Computed values

DFT (PBEsol) predicts that BiSb (R3m) has a mean atomic volume of 32.3 Å³ per atom.
PW91 gives Ga3Hg (P6_3/mmc) (remark: doubtful) an electronic density of states near the Fermi level (within about 0.2 eV) of 0.354 states/eV per atom.
DFT (PBE) gives Pt3IrSi4 (Pm) a shortest Pt–neighbor distance in the first coordination shell of 2.414 Å and a largest Pt–ligand distance in the first coordination shell of 2.970 Å.
DFT (PBEsol) predicts that MoZrLi2O6 (R3) has a hole effective mass mh* harmonically averaged over directions of 2.018 m_e.
LAK predicts that CdSnO3 (C2/m) (-3% biaxial strain in the (001) plane, other dimensions held) (remark: doubtful) has a hole effective mass mh* harmonically averaged over directions of 4.087 m_e.
DFT (PBE) gives NiCoSi2 (Pmc2_1) (P = 9 GPa) an electronic density of states near the Fermi level (within about 0.2 eV) of 0.326 states/eV per atom.
DFT (PBEsol) predicts that Mo7NbN8 (P3m1) (-2% [0001] uniaxial strain) has a mean atomic volume of 9.9 Å³ per atom.
HSE06 hybrid DFT predicts that a two-dimensional crystal of VBr3 (isotropic in-plane strain of +1.5%) has an electron affinity of 4.99 eV.